First-principles data

Calculations on Sn2 Te3 (#62) with r2SCAN meta-GGA yield a volume of 34.2 Å³/atom.

Calculations on Fe1 La1 O6 Te1 (#163) with r2SCAN+U yield a volume of 13.6 Å³/atom.

With r2SCAN meta-GGA, we obtain for Cr₆Ni₁₆Si₇ G phase a volume of 11.6 Å³/atom.

Calculations on Mg1 O4 Sc2 (#227) (no spin) with r2SCAN+U+rVV10 yield a volume of 11.9 Å³/atom.

With HSE06+D3, we obtain for Ba1 Cd1 O1 Te1 (#186) a volume of 26.9 Å³/atom.

Calculations on MgHf2N (Cmcm) with r2SCAN meta-GGA yield a volume of 16.8 Å³/atom.

With PBE0, we obtain for Al7 Cu4 O16 Sb1 (#10) a volume of 9.8 Å³/atom.

Calculations on Au1 S1 Y2 (#63) with r2SCAN meta-GGA yield a volume of 22.8 Å³/atom.